1. ordered Ga0.75Al0.25P (P-4m2, #115): DFT-PBEsol lattice parameter a 3.854 Å, c-axis lattice parameter 10.87 Å
2. ordered W0.5Mo0.5Ge0.75Si1.25 (Amm2, #38), tin incorporated on the tungsten sublattice (next to 3 Ge and 7 Si), 16.7% Sn: revPBE density of states within about 0.4 eV of the Fermi energy 0.287 states/eV per atom
3. (110) ordered Ge0.5Si0.5O2 surface (C222_1, #20), 15.0 Å film: PBE0@PBE calculated minimum direct band gap 6.995 eV
4. CaMgAsBr (Pmm2, #25), neutral missing magnesium atom, 32-atom cell: DFT-PBE mean radial displacement of the defect's first coordination shell (positive outward) 0.371 Å, maximum atomic displacement in the host lattice 0.374 Å